Relaxed structures from a DFT study of interstitial Al at the C core of the 90° Shockley partial in SiC (F-43m)

They can include metastable forms and reference structures, such as a clean host or a free molecule. Learned potentials proposed many of the starting structures, and made any amorphous part.

The defect in the dipole's cell (AlC288Si288, charge -1), relaxed in r2SCAN:
577
Lattice="15.0888 -15.1411 0.0158 16.9147 15.1411 -0.0209 0 0 12.3218" pbc="T T T"
C 15.72 -12.931 0.014
Si 17.464 -12.285 0.015
C 12.041 -10.443 0.011
C 17.395 -10.397 0.01
Si 13.828 -9.795 0.012
C 8.431 -7.904 0.015
C 13.81 -7.897 0.009
Si 10.229 -7.26 0.006
Si 15.596 -7.262 0.009
C 15.624 -5.371 0.009
C 20.906 -5.383 0.004
Si 22.676 -4.779 0.011
Si 6.601 -4.7 0.011
Si 12.076 -4.725 0.004
Si 17.408 -4.738 0.008
C 17.487 -2.852 0.011
C 22.694 -2.925 0.006
C 27.893 -2.934 0.037
C 6.531 -2.807 0.008
C 12.175 -2.831 0.003
Si 24.445 -2.279 0.046
Si 2.894 -2.196 0.014
Si 14.007 -2.203 0.007
Si 19.269 -2.222 0.013
C 24.394 -0.449 0.034
C 2.65 -0.308 0.037
C 14.256 -0.318 0.008
C 19.413 -0.332 0.025
C 29.529 -0.348 0.016
Si 0.848 0.316 0.013
Si 16.047 0.319 0.002
Si 21.184 0.283 0.044
Si 6.061 0.365 0.018
C 16.25 2.207 0.003
C 21.584 2.166 0.012
Si 18.049 2.841 0.005
Si 12.812 2.904 0.001
C 18.137 4.732 0.002
C 23.513 4.676 0.022
C 12.86 4.769 0.004
Si 25.326 5.301 0.014
Si 14.623 5.38 0.001
Si 19.933 5.357 0.006
C 9.34 7.261 -0.009
C 14.638 7.254 0.002
C 19.96 7.254 0.001
Si 11.105 7.875 0.011
Si 16.401 7.889 -0.002
Si 21.75 7.884 0.004
C 11.09 9.736 0.029
C 16.375 9.772 -0.005
C 21.733 9.786 -0.005
Si 12.847 10.36 0.014
Si 18.137 10.409 -0.007
C 18.055 12.296 -0.011
Si 14.517 12.901 0.002
Si 27.736 0.178 0.062
Si 10.899 0.507 0.141
Si 23.46 2.754 0.063
Si 8.806 0.513 1.17
C 20.033 -10.358 1.532
Si 16.505 -9.772 1.55
C 11.121 -7.903 1.547
C 16.485 -7.885 1.548
C 21.777 -7.866 1.536
Si 23.55 -7.266 1.544
Si 18.255 -7.248 1.546
C 18.276 -5.369 1.546
C 23.545 -5.417 1.545
C 7.547 -5.307 1.547
Si 9.361 -4.67 1.51
Si 20.052 -4.749 1.545
C 20.112 -2.869 1.544
C 9.404 -2.738 1.451
Si 21.888 -2.267 1.546
Si 11.322 -2.155 1.53
C 22.044 -0.379 1.526
C 26.926 -0.44 1.526
C 3.27 2.232 1.537
C 13.629 2.219 1.543
C 8.443 2.328 1.469
Si 15.405 2.85 1.546
Si 4.987 2.912 1.519
Si 10.192 2.958 1.525
C 26.235 4.631 1.536
C 15.485 4.735 1.542
C 10.215 4.807 1.536
Si 6.698 5.418 1.508
Si 11.984 5.394 1.541
Si 17.263 5.37 1.542
C 22.658 7.248 1.547
C 11.989 7.255 1.547
C 17.289 7.258 1.539
Si 13.753 7.875 1.544
Si 19.068 7.893 1.539
C 13.734 9.741 1.548
C 19.049 9.787 1.536
Si 15.479 10.394 1.54
Si 20.826 10.43 1.535
C 15.412 12.273 1.538
Si 17.144 12.928 1.535
C 16.971 14.819 1.543
C 13.065 -12.944 1.553
Si 14.822 -12.3 1.554
C 14.74 -10.409 1.551
Si 11.121 -9.828 1.555
Si 12.919 -7.265 1.55
Si 7.537 -7.244 1.558
C 12.951 -5.361 1.55
Si 25.292 -4.763 1.583
Si 14.754 -4.735 1.551
C 25.253 -2.887 1.623
C 3.842 -2.814 1.558
C 14.847 -2.842 1.556
Si 16.655 -2.207 1.555
Si 26.995 -2.237 1.565
Si 5.621 -2.144 1.57
C 5.358 -0.254 1.617
C 11.734 -0.302 1.592
C 16.844 -0.319 1.563
Si 3.505 0.346 1.569
Si 13.473 0.328 1.565
Si 18.637 0.317 1.565
Si 30.271 0.301 1.563
C 24.359 2.088 1.607
C 18.906 2.205 1.553
Si 26.266 2.658 1.553
Si 20.74 2.822 1.564
C 20.819 4.721 1.551
Si 22.634 5.325 1.567
Si 23.887 0.209 1.686
C 9.08 -0.277 2.892
Si 8.595 -2.106 3.023
Si 27.591 0.257 3.011
Si 7.577 2.961 3.018
C 7.579 4.816 3.043
C 15.73 -12.925 3.096
Si 17.474 -12.282 3.097
C 12.059 -10.421 3.092
C 17.4 -10.397 3.089
Si 13.837 -9.783 3.091
Si 19.152 -9.752 3.083
C 8.436 -7.897 3.093
C 13.821 -7.887 3.089
C 19.131 -7.88 3.084
Si 15.603 -7.255 3.088
Si 20.896 -7.26 3.079
Si 10.229 -7.243 3.084
C 15.635 -5.366 3.088
C 20.901 -5.404 3.083
C 10.249 -5.312 3.072
Si 22.671 -4.825 3.082
Si 12.069 -4.71 3.09
Si 17.42 -4.732 3.087
Si 6.653 -4.643 3.093
C 22.674 -3.004 3.074
C 27.88 -2.909 3.096
C 12.145 -2.809 3.101
C 17.511 -2.846 3.089
C 6.653 -2.673 3.093
Si 2.891 -2.197 3.094
Si 13.997 -2.193 3.1
Si 19.302 -2.217 3.088
C 2.668 -0.305 3.098
C 14.249 -0.308 3.127
C 19.491 -0.33 3.088
C 29.441 -0.33 3.091
Si 0.875 0.322 3.091
Si 10.846 0.35 3.093
Si 16.045 0.326 3.112
Si 21.3 0.271 3.055
C 11.002 2.243 3.061
C 16.252 2.214 3.09
C 21.628 2.161 3.102
C 27.283 2.164 3.074
C 5.825 2.36 3.071
Si 29.053 2.819 3.07
Si 12.775 2.86 3.077
Si 18.051 2.85 3.09
C 12.838 4.74 3.079
C 18.14 4.742 3.084
C 23.535 4.666 3.114
Si 25.346 5.306 3.081
Si 9.341 5.419 3.071
Si 14.611 5.365 3.08
Si 19.938 5.367 3.087
C 14.632 7.241 3.08
C 9.338 7.272 3.076
C 19.97 7.269 3.08
Si 11.106 7.878 3.083
Si 16.398 7.883 3.079
Si 21.766 7.905 3.082
C 11.091 9.737 3.092
C 16.376 9.765 3.077
C 21.765 9.827 3.074
Si 12.843 10.373 3.083
Si 18.136 10.406 3.075
C 18.056 12.293 3.072
Si 14.503 12.921 3.07
Si 24.366 -2.315 3.207
Si 6.026 0.51 3.218
Si 23.525 2.728 3.157
C 23.867 -0.505 3.643
Si 8.109 0.52 4.254
C 22.314 -0.487 4.41
C 26.82 -0.378 4.538
C 13.068 -12.935 4.637
Si 14.827 -12.296 4.637
C 14.743 -10.404 4.632
C 20.032 -10.353 4.633
Si 11.151 -9.787 4.629
Si 16.509 -9.768 4.63
C 11.137 -7.877 4.624
C 16.489 -7.881 4.628
C 21.778 -7.865 4.621
Si 12.931 -7.251 4.627
Si 23.548 -7.262 4.634
Si 7.539 -7.242 4.633
Si 18.259 -7.245 4.624
C 12.963 -5.354 4.625
C 18.284 -5.367 4.626
C 23.547 -5.409 4.637
C 7.547 -5.308 4.632
Si 20.061 -4.752 4.623
Si 9.359 -4.67 4.624
Si 14.765 -4.73 4.628
C 20.135 -2.879 4.623
C 3.827 -2.832 4.627
C 14.866 -2.841 4.63
C 9.395 -2.739 4.621
Si 21.918 -2.312 4.604
Si 26.994 -2.268 4.609
Si 16.679 -2.201 4.63
Si 5.589 -2.145 4.631
C 16.9 -0.315 4.636
Si 18.706 0.32 4.625
Si 30.248 0.309 4.61
C 3.265 2.234 4.627
C 13.612 2.225 4.624
C 18.921 2.212 4.625
C 8.435 2.332 4.552
Si 20.754 2.824 4.622
Si 26.359 2.798 4.624
Si 4.984 2.919 4.624
Si 10.187 2.915 4.599
Si 15.397 2.852 4.623
C 15.48 4.736 4.622
C 20.824 4.726 4.625
C 26.281 4.707 4.619
C 10.21 4.781 4.607
Si 22.638 5.336 4.633
Si 6.7 5.416 4.595
Si 11.978 5.384 4.618
Si 17.26 5.371 4.621
C 11.985 7.249 4.621
C 17.288 7.257 4.619
C 22.658 7.256 4.622
Si 13.751 7.87 4.618
Si 19.066 7.89 4.619
C 13.732 9.736 4.615
C 19.047 9.78 4.614
Si 15.478 10.394 4.614
Si 20.822 10.422 4.613
C 15.408 12.277 4.607
Si 17.144 12.93 4.611
C 16.969 14.824 4.614
Si 25.31 -4.803 4.655
C 25.294 -2.956 4.685
Si 11.277 -2.155 4.655
C 5.188 -0.281 4.686
C 11.544 -0.267 4.701
Si 3.45 0.338 4.654
Si 13.398 0.343 4.656
C 24.568 2.137 4.7
Si 25.048 0.248 4.851
C 7.835 -0.281 5.961
C 27.881 -2.927 6.146
Si 8.321 -2.138 6.096
C 19.612 -0.328 6.115
C 29.417 -0.344 6.135
Si 27.613 0.25 6.077
Si 21.514 0.271 6.065
C 21.674 2.169 6.132
C 5.878 2.263 6.148
Si 7.587 2.947 6.105
C 7.577 4.804 6.13
Si 9.341 5.405 6.148
Si 12.845 10.352 6.149
Si 14.503 12.902 6.139
C 15.73 -12.923 6.18
Si 17.471 -12.278 6.179
C 12.057 -10.417 6.173
C 17.401 -10.39 6.172
Si 13.838 -9.78 6.173
Si 19.152 -9.731 6.166
C 8.439 -7.888 6.176
C 13.822 -7.883 6.17
C 19.138 -7.858 6.166
Si 15.606 -7.251 6.169
Si 10.236 -7.247 6.164
Si 20.908 -7.236 6.162
C 15.639 -5.361 6.169
C 20.929 -5.364 6.167
C 10.265 -5.333 6.153
Si 22.706 -4.761 6.179
Si 6.602 -4.698 6.172
Si 12.08 -4.718 6.164
Si 17.429 -4.727 6.167
C 22.763 -2.879 6.18
C 6.533 -2.805 6.169
C 12.178 -2.826 6.164
C 17.529 -2.839 6.167
Si 2.899 -2.196 6.176
Si 14.011 -2.197 6.166
Si 19.335 -2.211 6.158
C 2.665 -0.307 6.203
C 14.257 -0.312 6.167
Si 0.871 0.323 6.178
Si 16.051 0.327 6.156
Si 6.065 0.366 6.181
C 16.25 2.215 6.161
C 27.283 2.151 6.164
C 11.058 2.354 6.155
Si 18.051 2.85 6.156
Si 23.542 2.761 6.182
Si 29.057 2.824 6.157
Si 12.808 2.907 6.162
C 18.137 4.739 6.161
C 23.54 4.688 6.168
C 12.857 4.772 6.162
Si 25.348 5.322 6.157
Si 14.621 5.381 6.162
Si 19.934 5.361 6.16
C 9.338 7.26 6.157
C 14.638 7.252 6.159
C 19.961 7.257 6.16
Si 11.107 7.862 6.165
Si 16.401 7.888 6.158
Si 21.751 7.888 6.16
C 11.093 9.717 6.178
C 16.379 9.769 6.154
C 21.735 9.789 6.155
Si 18.14 10.407 6.154
C 18.062 12.294 6.15
Si 24.551 -2.313 6.279
Si 10.895 0.509 6.304
C 25.094 -0.498 6.638
Si 8.806 0.514 7.334
C 26.655 -0.517 7.453
C 9.404 -2.736 7.613
C 8.442 2.328 7.631
C 13.068 -12.941 7.711
Si 14.826 -12.296 7.717
C 14.741 -10.406 7.713
C 20.034 -10.355 7.694
Si 11.126 -9.816 7.711
Si 16.509 -9.767 7.712
C 11.124 -7.896 7.709
C 16.491 -7.88 7.709
C 21.776 -7.863 7.701
Si 12.923 -7.26 7.71
Si 23.545 -7.266 7.713
Si 7.538 -7.238 7.715
Si 18.263 -7.239 7.707
C 12.956 -5.357 7.71
C 18.292 -5.358 7.708
C 23.543 -5.414 7.722
C 7.548 -5.303 7.709
Si 9.362 -4.667 7.671
Si 14.76 -4.731 7.709
Si 20.071 -4.731 7.708
C 3.843 -2.815 7.72
C 14.857 -2.838 7.71
C 20.155 -2.849 7.706
Si 26.999 -2.349 7.686
Si 11.323 -2.153 7.69
Si 16.672 -2.202 7.7
Si 21.944 -2.232 7.717
Si 5.623 -2.144 7.732
C 16.886 -0.315 7.684
C 22.187 -0.348 7.68
Si 3.512 0.347 7.732
Si 13.472 0.331 7.721
Si 18.705 0.316 7.651
Si 30.242 0.304 7.661
C 3.273 2.234 7.7
C 13.628 2.223 7.703
C 18.926 2.205 7.684
Si 26.264 2.706 7.696
Si 20.76 2.814 7.678
Si 4.989 2.915 7.681
Si 15.404 2.853 7.703
Si 10.191 2.957 7.688
C 15.484 4.738 7.702
C 20.827 4.717 7.694
C 26.24 4.654 7.697
C 10.214 4.805 7.699
Si 22.636 5.336 7.704
Si 6.698 5.42 7.671
Si 11.984 5.39 7.702
Si 17.263 5.37 7.701
C 11.989 7.249 7.707
C 17.289 7.258 7.7
C 22.659 7.255 7.7
Si 13.752 7.87 7.699
Si 19.068 7.892 7.699
C 13.731 9.737 7.693
C 19.05 9.785 7.697
Si 15.478 10.39 7.691
Si 20.827 10.429 7.696
C 15.406 12.27 7.678
Si 17.139 12.927 7.684
C 16.948 14.819 7.677
Si 25.309 -4.837 7.755
C 25.298 -3.014 7.805
C 5.363 -0.254 7.78
C 11.734 -0.3 7.752
C 24.371 2.136 7.762
Si 24.026 0.251 7.913
C 9.081 -0.277 9.056
C 29.393 -0.349 9.144
Si 27.518 0.192 9.118
Si 19.154 -9.747 9.245
C 13.814 -7.897 9.249
C 19.136 -7.871 9.247
Si 15.599 -7.26 9.248
Si 10.226 -7.246 9.244
Si 20.902 -7.244 9.244
C 15.631 -5.369 9.247
C 10.248 -5.314 9.234
Si 12.068 -4.712 9.249
Si 17.417 -4.733 9.245
C 27.89 -2.937 9.232
C 17.505 -2.847 9.241
Si 19.292 -2.216 9.233
Si 8.595 -2.107 9.185
C 19.459 -0.327 9.202
Si 0.86 0.32 9.234
Si 16.061 0.323 9.245
Si 21.241 0.295 9.171
C 27.228 2.11 9.225
C 11.003 2.242 9.222
C 16.259 2.21 9.239
C 21.6 2.176 9.244
C 5.825 2.36 9.233
Si 18.059 2.841 9.233
Si 29.036 2.788 9.227
Si 12.776 2.86 9.238
Si 7.577 2.96 9.18
C 12.838 4.74 9.243
C 18.144 4.735 9.238
C 7.579 4.815 9.205
Si 25.328 5.313 9.23
Si 9.34 5.415 9.234
Si 14.611 5.365 9.242
Si 19.941 5.359 9.238
C 14.629 7.243 9.242
C 9.338 7.267 9.239
C 19.971 7.264 9.238
Si 16.396 7.882 9.24
Si 21.765 7.903 9.24
C 16.371 9.766 9.235
C 21.765 9.825 9.236
Si 12.847 10.345 9.236
Si 18.133 10.405 9.234
C 18.05 12.292 9.227
Si 14.504 12.902 9.208
C 15.729 -12.927 9.255
Si 17.474 -12.282 9.258
C 12.039 -10.446 9.251
C 17.4 -10.396 9.251
Si 13.828 -9.795 9.252
C 8.432 -7.897 9.255
C 20.913 -5.377 9.251
Si 22.684 -4.773 9.26
Si 6.652 -4.644 9.255
C 22.713 -2.912 9.271
C 12.147 -2.811 9.259
C 6.653 -2.674 9.256
Si 24.473 -2.29 9.341
Si 2.886 -2.199 9.252
Si 14 -2.194 9.252
C 2.658 -0.306 9.251
C 14.26 -0.309 9.273
Si 10.848 0.349 9.254
Si 23.468 2.782 9.273
C 23.515 4.694 9.261
Si 11.11 7.858 9.254
C 11.101 9.703 9.269
Si 6.026 0.51 9.381
C 24.482 -0.449 9.51
Si 8.109 0.519 10.417
Si 30.21 0.286 10.741
C 8.436 2.331 10.714
C 16.947 14.82 10.747
C 13.049 -12.959 10.785
Si 14.815 -12.312 10.793
C 14.732 -10.418 10.792
C 20.032 -10.354 10.794
Si 11.133 -9.816 10.792
Si 16.501 -9.776 10.791
C 11.122 -7.901 10.785
C 16.481 -7.889 10.789
C 21.778 -7.863 10.782
Si 12.921 -7.266 10.788
Si 18.251 -7.25 10.786
Si 23.549 -7.257 10.792
Si 7.535 -7.246 10.797
C 12.954 -5.366 10.785
C 18.269 -5.373 10.788
C 23.549 -5.402 10.798
C 7.546 -5.312 10.794
Si 20.04 -4.753 10.788
Si 25.315 -4.798 10.822
Si 9.357 -4.673 10.785
Si 14.757 -4.738 10.787
C 20.083 -2.881 10.788
C 3.823 -2.834 10.786
C 14.856 -2.848 10.787
C 9.396 -2.742 10.781
Si 21.843 -2.294 10.796
Si 27.062 -2.328 10.804
Si 11.28 -2.158 10.814
Si 16.662 -2.209 10.784
Si 5.585 -2.146 10.791
C 27.219 -0.522 10.768
C 21.788 -0.41 10.777
C 5.181 -0.282 10.845
C 16.875 -0.324 10.783
Si 3.44 0.337 10.811
Si 13.408 0.34 10.811
Si 18.661 0.313 10.772
C 24.328 2.083 10.837
C 3.263 2.232 10.787
C 13.618 2.222 10.783
C 18.906 2.201 10.781
Si 15.404 2.846 10.78
Si 20.726 2.824 10.786
Si 26.317 2.775 10.776
Si 4.982 2.918 10.784
Si 10.189 2.913 10.761
C 15.483 4.733 10.782
C 20.816 4.723 10.786
C 26.233 4.669 10.778
C 10.212 4.779 10.769
Si 22.624 5.338 10.798
Si 6.699 5.417 10.755
Si 11.979 5.381 10.785
Si 17.264 5.365 10.78
C 11.987 7.245 10.793
C 17.288 7.253 10.779
C 22.654 7.254 10.786
Si 13.75 7.872 10.784
Si 19.067 7.886 10.779
C 13.728 9.74 10.784
C 19.044 9.778 10.774
Si 15.474 10.395 10.775
Si 20.82 10.419 10.774
C 15.4 12.28 10.765
Si 17.137 12.929 10.765
C 25.319 -2.952 10.851
C 11.551 -0.27 10.859
Si 23.456 0.123 10.884
Al 25.608 0.287 11.018
C 7.833 -0.283 12.122
Si 19.146 -9.738 12.326
C 19.13 -7.867 12.326
Si 20.898 -7.247 12.322
C 10.261 -5.343 12.313
Si 8.32 -2.139 12.256
C 27.241 2.1 12.304
C 5.877 2.263 12.308
C 11.061 2.353 12.316
Si 29.04 2.793 12.31
Si 7.587 2.947 12.265
C 7.578 4.803 12.289
Si 9.342 5.406 12.307
